Simulation summary

| formula | space group | case | theory | remark | formation energy [eV] |
|---|---|---|---|---|---|
| β-Si3N4 | P63/m | neutral H interstitial, 28-atom cell, Si-rich | PBEsol | doubtful: it includes the strain energy of another functional's geometry | 3.26 |
| InGaAs2 | P3m1 | neutral Ga-on-As antisite (next to 4 In), 32-atom cell, from the pure elements | PBEsol | doubtful | 1.35 |
| ordered CaTe₀.₇₅Se₀.₂₅ | Pm-3m | neutral Te on the Ca site (next to 6 Te), 32-atom cell, from the pure elements | PBEsol | - | 5.65 |
| InGa₂P₃ | I-4m2 | neutral In vacancy, 30-atom cell, from the pure elements | MACE-MPA-0 (machine-learned potential) | - | 2.22 |
| low cristobalite (silicon(IV) oxide) | - | neutral Cu at an interstitial site, 24-atom cell, O-rich | PBEsol | - | 4.11 |
| TiSnS₃Se | Ima2 | neutral Sn on the Se site, 24-atom cell, from the pure elements | PBE | - | 0.25 |
| ordered Ge₀.₈₇₅Si₀.₁₂₅ | R3 | neutral Ge vacancy (site 2 of 3), 32-atom cell, Si-rich | PET-OMAD-S (machine-learned potential) | - | 1.22 |
| trigonal elemental selenium | P3₂21 | neutral O at an interstitial site, 27-atom cell, from the pure elements | PBEsol | doubtful | 0.17 |